Simulation summary

[DFT-r2SCAN] tetragonal Ge4In2Ir4Sr in I-42m, No. 121, (101)-oriented surface: work function = 3.7 eV